When gaseous ReCl3 (name: rhenium trichloride) is calculated with ωB97M-V//ωB97X-D3(BJ) (remark: a ground state's spin is unsure; the ion may have a lower form), the Re 5d weight in the excess-electron MO of the relaxed anion is 47 %, the Cl 3p weight in the excess-electron MO of the relaxed anion is 33 %, the Re 6s weight in the excess-electron MO of the relaxed anion is 12 %, the proportion of the added electron's orbital lying outside the occupied shells of the free atoms at the optimized anion geometry is 6 % and the RMS orbital radius of the additional electron in the relaxed negative ion is 1.9 Å.
We ran r²SCAN ΔSCF on r²SCAN+rVV10 geometries on an F atom (bonded to Mo, and to Al of the surface) of intact adsorbed MoF6 on amorphous Al2O3 with a surface fluorine density of 7.2 nm⁻² (coverage 0.90 × 10¹⁴ cm⁻²) (remark: not checked against measurements; one small patch, and a learned potential made the glass; the surface is metastable, as it has a lower form; at best metastable, as a reacted form is lower) and found that its initial-state F 1s chemical shift referenced to Mo-bonded F in the free MoF6 molecule is 1.25 eV.
When a Cd substitutional (Cd_Si) in diamond cubic Si in Fd-3m (charge -1, spin 1/2, about Cs symmetry, nucleus: Si with 4 Si at 2.35 to 2.36 Å, 3.72 Å from the atom with the most spin) is calculated with DD-PBE0 on HSE06 geometries (remark: sensitive to the k-mesh), the local spin population from Voronoi analysis is 0.030 electrons.
When an O atom (bonded to 3 Al at 1.83 to 1.90 Å; 2.5 Å from the defect's centre; 1.3 Å into the amorphous Al2O3 from the interface at the N face (000-1) of Al0.25Ga0.75N) at an O vacancy (charge 0; 3.2 Å into the amorphous Al2O3 from the interface at the N face (000-1) of Al0.25Ga0.75N) in a stack of Al2O3/Al0.25Ga0.75N(0001) interface is calculated with PBEsol ΔSCF on HSE06 geometries (remark: atoms' shifts narrowly missed their lab check; one small model of the interface; the glass has partly ordered), the O 1s chemical shift from the average binding energy in the bulk-like region of the amorphous Al2O3 in the absence of the defect is 0.23 eV, the initial-state component of the O 1s binding-energy shift, referenced to the average peak position inside the pristine a-Al2O3 is 0.71 eV and the total minus initial-state O 1s BE shift, both measured from the mean line inside the amorphous Al2O3 with the defect absent is -0.48 eV.